Calculated properties

crystal	symmetry	system	method	remark	result	experiment
orthorhombic Cd4HgS4Te	Imm2, #44	-	Stillinger-Weber (force field)	-	bulk modulus 58 GPa	-
rutile O2Pb	-	point defect Mg_Pb, on 1 of 8 sublattice sites	r²SCAN	-	net spin moment of the cell 2.001 μB; largest spin moment on one atom 0.289 μB	-
hexagonal GaRhZn2	P63/mmc, #194	neutral point defect Zn_Ga, 32-atom supercell, referenced to the pure elements	PET-OMAD-S (machine-learned potential)	-	formation energy 0.53 eV	-
tetragonal Ba3Sr4	I4/mmm, #139	(1 0 1) slab, slab thickness = 14.2 Å	HSE	doubtful: it includes the strain energy of another functional's geometry	surface energy 0.33 J/m2	-
orthorhombic HgS2TeZn2	Imm2, #44	(1 0 0) slab, slab thickness = 4.0 Å	GGA-PBEsol	-	ionization energy 5.64 eV	-
rhombohedral Cl6LiNa2Tl	R3, #146	-	DD-r²SCANH	doubtful	calculated widest gap near the Fermi level 5.587 eV	-
CuC4N2H4Cl2	-	point defect Zn_Cu in a sheet, on 1 of 4 sublattice sites	r²SCAN+D3(BJ)-ATM	-	net spin moment of the cell 3 μB; largest spin moment on one atom 0.618 μB	-
Hf2Ni2Zn3	C2/m	-	optPBE-vdW	-	density of states within about 0.2 eV of the Fermi level 0.577 states/eV per atom	-
tetragonal Ba3CaF8	I4/mmm, #139	neutral point defect V_Ba (site 1 of 2), cell size N_atoms = 24	r²SCAN	-	net spin moment of the cell 2 μB; largest spin moment on one atom 0.147 μB	-
rhombohedral CaNi4O8	R-3m, #166	point defect Se_O (site 1 of 2), on 1 of 16 sublattice sites	r²SCAN	-	lattice constant a 5.735 Å; lattice constant c 16.50 Å; mean distance from the doped site to its 3 nearest neighbours 2.315 Å; change in volume per atom 1.621 %	-
orthorhombic B5N4P	Imm2, #44	point defect C_N (site 2 of 2), on 1 of 20 sublattice sites	r²SCAN+D3(BJ)	doubtful: it includes the strain energy of another functional's geometry	substitution energy 1.76 eV	-
orthorhombic LaPd4Zn	Cmmm, #65	-	optPBE-vdW	-	density of states within about 0.4 eV of the Fermi level 0.381 states/eV per atom	-
tetragonal Co4Fe3Mn5Si2Sn2	I-42m, #121	-	HSE	doubtful: the cell isn't fully relaxed	volume 13.9 Å³/atom	-
hexagonal AgGdMg	P-62m, #189	-	SevenNet-0 (machine-learned potential)	not the ground state	elastic constant C44 19.59 GPa; Poisson's ratio (Hill average) 0.397; longitudinal speed of sound in a polycrystal 3.229 km/s; transverse speed of sound in a polycrystal 1.337 km/s; elastic Debye temperature 155.4 K	-
TaRh3	R-3m	-	HSE	-	calculated band gap 0.00 eV	-
tetragonal FeNiPt2	I-4m2, #119	(1 0 0) slab, slab thickness = 9.3 Å	DFT-LDA	-	calculated band gap 0.00 eV	-
rhombohedral ClCsF6	R-3, #148	(11-20) slab, slab thickness = 15.8 Å	HSEsol	-	calculated smallest direct gap 4.441 eV	-
delta′-NbN	P63/mmc	Cd substituting for Nb, 1 in 18	rev-vdW-DF2	doubtful: it includes the strain energy of another functional's geometry	substitution energy 4.92 eV	-
MgCd3Cu6Ga2	P3m1	-	HSE	-	calculated band gap 0.00 eV	-
tetragonal F2Rb	I4/mmm, #139	-	GGA-PBEsol	-	volume 18.5 Å³/atom	-
monoclinic WO3	P21/c	Y substituting for W (site 2 of 2), 1 in 8	evGW0@r²SCAN	doubtful: the k-mesh, or the interpolation on it, may be too coarse	calculated widest gap near the Fermi level 1.624 eV; calculated gap between filled and empty levels 1.624 eV	WO3 (P21/c): band gap 2.8 eV (n-type)
monoclinic O8P2SrV	C2/m, #12	-	GGA-PBEsol	-	largest spin moment on one atom 0.829 μB	-
namansilite (MnNaO6Si2)	-	point defect Pt_Mn, on 1 of 4 sublattice sites	r²SCAN+rVV10	-	net spin moment of the cell 13 μB; largest spin moment on one atom 4.258 μB	-
hexagonal Al2Pt4ScY	P-6m2, #187	-	r²SCAN+SOC	-	density of states within about 0.4 eV of the Fermi level 0.467 states/eV per atom	-